Calculated properties

crystal & case & functional & remark & result \\
\hline
gas-phase reaction Ta(NEt)Br3 → Ta(NEt)Br2 + Br & - & a collision-limit estimate on CCSD(T)//PBE0-D3(BJ) & not checked against measurements & log10 of an upper bound on the high-pressure rate constant in s⁻¹ (200 °C) -27.5; log10 of an upper bound on the high-pressure rate constant in s⁻¹ (300 °C) -19.6; log10 of an upper bound on the high-pressure rate constant in s⁻¹ (400 °C) -14.1 \\
gas-phase reaction BMe3(NHMe2) → BMe3 + HNMe2 & - & a collision-limit estimate on CCSD(T)//PBE0-D3(BJ) & not checked against measurements & log10 of an upper bound on the high-pressure rate constant in s⁻¹ (200 °C) 10.6; log10 of an upper bound on the high-pressure rate constant in s⁻¹ (300 °C) 12.1; log10 of an upper bound on the high-pressure rate constant in s⁻¹ (400 °C) 13.1 \\
gas-phase reaction LuH3 → LuH2 + H & - & a collision-limit estimate on ωB97M-V//PBE0-D3(BJ) & not checked against measurements & log10 of an upper bound on the high-pressure rate constant in s⁻¹ (200 °C) -17.7; log10 of an upper bound on the high-pressure rate constant in s⁻¹ (300 °C) -11.8; log10 of an upper bound on the high-pressure rate constant in s⁻¹ (400 °C) -7.7 \\
gas-phase reaction CuCl(vtms) → CuCl + SiMe3(vinyl) & vtms: vinyltrimethylsilane & a collision-limit estimate on ωB97M-V//PBE0-D3(BJ) & not checked against measurements; unsure, as CCSD(T) disagrees & log10 of an upper bound on the high-pressure rate constant in s⁻¹ (200 °C) -0.3; log10 of an upper bound on the high-pressure rate constant in s⁻¹ (300 °C) 2.9; log10 of an upper bound on the high-pressure rate constant in s⁻¹ (400 °C) 5.1 \\
gas-phase reaction LuMe3 → LuMe2 + Me & - & a collision-limit estimate on CCSD(T)//PBE0-D3(BJ) & not checked against measurements & log10 of an upper bound on the high-pressure rate constant in s⁻¹ (200 °C) -12.9; log10 of an upper bound on the high-pressure rate constant in s⁻¹ (300 °C) -7.5; log10 of an upper bound on the high-pressure rate constant in s⁻¹ (400 °C) -3.8 \\
gas-phase reaction Ga(dmamp)3 → Ga(dmamp)2 + dmamp & dmamp: 1-dimethylamino-2-methyl-2-propoxo & a collision-limit estimate on PBE0-D3(BJ) & not checked against measurements & log10 of an upper bound on the high-pressure rate constant in s⁻¹ (200 °C) -17.9; log10 of an upper bound on the high-pressure rate constant in s⁻¹ (300 °C) -10.9; log10 of an upper bound on the high-pressure rate constant in s⁻¹ (400 °C) -5.9 \\
gas-phase reaction HfCpF3 → HfCpF2 + F & - & a collision-limit estimate on ωB97M-V//PBE0-D3(BJ) & not checked against measurements & log10 of an upper bound on the high-pressure rate constant in s⁻¹ (200 °C) -53.2; log10 of an upper bound on the high-pressure rate constant in s⁻¹ (300 °C) -40.8; log10 of an upper bound on the high-pressure rate constant in s⁻¹ (400 °C) -32.0 \\
gas-phase reaction HfCl3(SH) → HfCl3 + SH & - & a collision-limit estimate on r²SCAN-D4//PBE0-D3(BJ) & not checked against measurements & log10 of an upper bound on the high-pressure rate constant in s⁻¹ (200 °C) -25.4; log10 of an upper bound on the high-pressure rate constant in s⁻¹ (300 °C) -18.1; log10 of an upper bound on the high-pressure rate constant in s⁻¹ (400 °C) -12.9 \\
gas-phase reaction InMe2Br → InMe2 + Br & - & a collision-limit estimate on ωB97M-V//PBE0-D3(BJ) & not checked against measurements & log10 of an upper bound on the high-pressure rate constant in s⁻¹ (200 °C) -23.3; log10 of an upper bound on the high-pressure rate constant in s⁻¹ (300 °C) -16.3; log10 of an upper bound on the high-pressure rate constant in s⁻¹ (400 °C) -11.4 \\
gas-phase reaction [AlH2(OiPr)]2 → 2 AlH2(OiPr) & - & a collision-limit estimate on r²SCAN-D4//PBE0-D3(BJ) & not checked against measurements & log10 of an upper bound on the high-pressure rate constant in s⁻¹ (200 °C) -7.8; log10 of an upper bound on the high-pressure rate constant in s⁻¹ (300 °C) -2.8; log10 of an upper bound on the high-pressure rate constant in s⁻¹ (400 °C) 0.7 \\
gas-phase reaction TeMe(OtBu) → TeMe + OtBu & - & a collision-limit estimate on PBE0-D3(BJ) & not checked against measurements; spin-orbit coupling is treated only roughly & log10 of an upper bound on the high-pressure rate constant in s⁻¹ (200 °C) -4.1; log10 of an upper bound on the high-pressure rate constant in s⁻¹ (300 °C) -0.1; log10 of an upper bound on the high-pressure rate constant in s⁻¹ (400 °C) 2.7 \\
gas-phase reaction SnHBr3 → SnBr3 + H & - & a collision-limit estimate on CCSD(T)//PBE0-D3(BJ) & not checked against measurements & log10 of an upper bound on the high-pressure rate constant in s⁻¹ (200 °C) -14.6; log10 of an upper bound on the high-pressure rate constant in s⁻¹ (300 °C) -9.2; log10 of an upper bound on the high-pressure rate constant in s⁻¹ (400 °C) -5.3 \\
gas-phase reaction [InCl2(SH)]2 → 2 InCl2(SH) & - & a collision-limit estimate on ωB97M-V//PBE0-D3(BJ) & not checked against measurements & log10 of an upper bound on the high-pressure rate constant in s⁻¹ (200 °C) 4.7; log10 of an upper bound on the high-pressure rate constant in s⁻¹ (300 °C) 7.4; log10 of an upper bound on the high-pressure rate constant in s⁻¹ (400 °C) 9.4 \\
gas-phase reaction W(CO)5(py) → W(CO)4(py) + CO & py: pyridine & a collision-limit estimate on ωB97M(2)//PBE0-D3(BJ) & not checked against measurements & log10 of an upper bound on the high-pressure rate constant in s⁻¹ (200 °C) -1.0; log10 of an upper bound on the high-pressure rate constant in s⁻¹ (300 °C) 2.4; log10 of an upper bound on the high-pressure rate constant in s⁻¹ (400 °C) 4.8 \\
gas-phase reaction Rh(CO)3(NO) → Rh(CO)3 + NO & - & a collision-limit estimate on r²SCAN-D4//PBE0-D3(BJ) & not checked against measurements & log10 of an upper bound on the high-pressure rate constant in s⁻¹ (200 °C) -1.9; log10 of an upper bound on the high-pressure rate constant in s⁻¹ (300 °C) 1.8; log10 of an upper bound on the high-pressure rate constant in s⁻¹ (400 °C) 4.3 \\
gas-phase reaction Ta(NEt)Cl3 → Ta(NEt)Cl2 + Cl & - & a collision-limit estimate on PBE0-D3(BJ) & not checked against measurements & log10 of an upper bound on the high-pressure rate constant in s⁻¹ (200 °C) -34.9; log10 of an upper bound on the high-pressure rate constant in s⁻¹ (300 °C) -25.8; log10 of an upper bound on the high-pressure rate constant in s⁻¹ (400 °C) -19.4 \\
gas-phase reaction SnMe3(CH2tBu) → SnMe3 + CH2tBu & - & a collision-limit estimate on r²SCAN-D4//PBE0-D3(BJ) & not checked against measurements & log10 of an upper bound on the high-pressure rate constant in s⁻¹ (200 °C) -7.8; log10 of an upper bound on the high-pressure rate constant in s⁻¹ (300 °C) -2.9; log10 of an upper bound on the high-pressure rate constant in s⁻¹ (400 °C) 0.5 \\
gas-phase reaction NbCl5(OH2) → NbCl5 + H2O & - & a collision-limit estimate on r²SCAN-D4//PBE0-D3(BJ) & not checked against measurements & log10 of an upper bound on the high-pressure rate constant in s⁻¹ (200 °C) 9.6; log10 of an upper bound on the high-pressure rate constant in s⁻¹ (300 °C) 10.8; log10 of an upper bound on the high-pressure rate constant in s⁻¹ (400 °C) 11.5 \\
gas-phase reaction SeCl(OH) → SeCl + OH & - & a collision-limit estimate on ωB97M-V//PBE0-D3(BJ) & not checked against measurements & log10 of an upper bound on the high-pressure rate constant in s⁻¹ (200 °C) -12.7; log10 of an upper bound on the high-pressure rate constant in s⁻¹ (300 °C) -7.6; log10 of an upper bound on the high-pressure rate constant in s⁻¹ (400 °C) -4.0 \\
the gas-phase reaction AuMe3(NH3) → AuMe3 + NH3 & - & a collision-limit estimate on ωB97M(2)//PBE0-D3(BJ) & not checked against measurements & log10 of an upper bound on the high-pressure rate constant in s⁻¹ (200 °C) 4.8; log10 of an upper bound on the high-pressure rate constant in s⁻¹ (300 °C) 7.0; log10 of an upper bound on the high-pressure rate constant in s⁻¹ (400 °C) 8.5 \\
the gas-phase reaction GaCl3(C2H4) → GaCl3 + C2H4 & - & a collision-limit estimate on r²SCAN-D4//PBE0-D3(BJ) & not checked against measurements & log10 of an upper bound on the high-pressure rate constant in s⁻¹ (200 °C) 11.7; log10 of an upper bound on the high-pressure rate constant in s⁻¹ (300 °C) 12.6 \\
gas-phase reaction VO(OMe)3 → VO(OMe)2 + OMe & - & a collision-limit estimate on CCSD(T)//PBE0-D3(BJ) & not checked against measurements & log10 of an upper bound on the high-pressure rate constant in s⁻¹ (200 °C) -21.2; log10 of an upper bound on the high-pressure rate constant in s⁻¹ (300 °C) -14.1; log10 of an upper bound on the high-pressure rate constant in s⁻¹ (400 °C) -9.1 \\
gas-phase reaction WF5(OiPr) → WF5 + OiPr & - & a collision-limit estimate on ωB97M-V//PBE0-D3(BJ) & not checked against measurements; unsure, as CCSD(T) disagrees & log10 of an upper bound on the high-pressure rate constant in s⁻¹ (200 °C) -21.1; log10 of an upper bound on the high-pressure rate constant in s⁻¹ (300 °C) -13.9; log10 of an upper bound on the high-pressure rate constant in s⁻¹ (400 °C) -8.8 \\
gas-phase reaction HfF2(OH)2 → HfF(OH)2 + F & - & a collision-limit estimate on PBE0-D3(BJ) & not checked against measurements & log10 of an upper bound on the high-pressure rate constant in s⁻¹ (200 °C) -54.6; log10 of an upper bound on the high-pressure rate constant in s⁻¹ (300 °C) -42.2; log10 of an upper bound on the high-pressure rate constant in s⁻¹ (400 °C) -33.5 \\